First-principles data

elemental silicon (space group #227), silver interstitial at the 30° Shockley partial, Burgers vector 1/6⟨112⟩, line along ⟨110⟩, glide plane (111), core structure: glide set, with its core atoms paired along the line, one defect per 15.4 Å of line
functional: dielectric-dependent r2SCAN hybrid on r2SCAN geometries
remark: the same calculation in r2SCAN missed its lab check
binding energy to the dislocation in charge state +1 (positive = attractive): 1.33 eV